DFT results

Calculations on substitutional Al on the Ni site in Na<sub>2</sub>NiO<sub>2</sub> (Immm) (under -0.5% of biaxial strain in the (100) plane (on the ordered crystal's own axes), 25% Al) with DFT (r2SCAN) yield a net spin magnetization integrated over the cell of 0.997 Bohr magnetons and a highest spin magnetic moment among all atomic sites of 0.965 Bohr magnetons.
With r²SCAN+rVV10, we obtain for substitutional Cr on the Se site (site 1 of 3) in ZrSe<sub>3</sub> (P2<sub>1</sub>/m) (1 in 24) (remark: doubtful: the moment doesn't fit the electron count, so bands are partly filled on this k-mesh) a net spin magnetization integrated over the cell of 4.493 Bohr magnetons and a highest spin magnetic moment among all atomic sites of 3.663 Bohr magnetons.
Calculations on substitutional Ta on the Hf site in monoclinic HfMo<sub>2</sub>O<sub>8</sub> (C2/c) (1 in 4) with DFT (PBEsol) (remark: doubtful: the moment doesn't fit the electron count, so bands are partly filled on this k-mesh) yield a net spin magnetization integrated over the cell of 0.618 Bohr magnetons and a highest spin magnetic moment among all atomic sites of 0.060 Bohr magnetons.
Calculations on neutral antisite Cu on the In sublattice in ScCu<sub>2</sub>InO<sub>4</sub> (R-3m) (32-atom cell) with LAK (remark: doubtful) yield a net spin magnetization integrated over the cell of 2 Bohr magnetons.
With DFT (PBEsol), we obtain for substitutional K on the Sr site in layered perovskite Sr<sub>2</sub>TiO<sub>4</sub> (1 in 10) (remark: doubtful: the moment doesn't fit the electron count, so bands are partly filled on this k-mesh) a net spin magnetization integrated over the cell of 0.702 Bohr magnetons and a highest spin magnetic moment among all atomic sites of 0.065 Bohr magnetons.
With DFT (PBEsol), we obtain for substitutional Ge on the vanadium site in MgCuVO<sub>4</sub> (Cmcm) (1 in 6) a net spin magnetization integrated over the cell of 1 Bohr magnetons and a highest spin magnetic moment among all atomic sites of 0.190 Bohr magnetons.
With DFT (PBEsol), we obtain for substitutional Ru on the Ag site in chalcopyrite AgAlTe<sub>2</sub> (1 in 8) (remark: doubtful) a net spin magnetization integrated over the cell of 0.185 Bohr magnetons and a highest spin magnetic moment among all atomic sites of 0.091 Bohr magnetons.
Calculations on substitutional Ti on the Al site in chalcopyrite AgAlS<sub>2</sub> (1 in 8) with HLE17 yield a net spin magnetization integrated over the cell of 1 Bohr magnetons and a highest spin magnetic moment among all atomic sites of 1.000 Bohr magnetons.
With rVV10, we obtain for substitutional Sn on the Si site in CuSiO<sub>3</sub> (Pmma) (25% Sn) (remark: not the ground state) a net spin magnetization integrated over the cell of 4 Bohr magnetons and a highest spin magnetic moment among all atomic sites of 0.648 Bohr magnetons.
Calculations on substitutional In on the Zn site in ordered Mg<sub>0.5</sub>Zn<sub>0.5</sub>Sc<sub>2</sub>O<sub>4</sub> (R3m) (1 in 4) with r²SCAN+rVV10 yield a net spin magnetization integrated over the cell of 1 Bohr magnetons and a highest spin magnetic moment among all atomic sites of 0.164 Bohr magnetons.
Calculations on substitutional Ge on the Li site (site 1 of 3) in Li<sub>7</sub>TaO<sub>6</sub> (R3) (1 in 14) with TPSS yield a net spin magnetization integrated over the cell of 1 Bohr magnetons and a highest spin magnetic moment among all atomic sites of 0.625 Bohr magnetons.
With DFT (r2SCAN), we obtain for a neutral Mn monovacancy in RaMn<sub>2</sub>O<sub>3</sub> (C2/m) (36-atom cell) a net spin magnetization integrated over the cell of 3 Bohr magnetons and a highest spin magnetic moment among all atomic sites of 4.139 Bohr magnetons.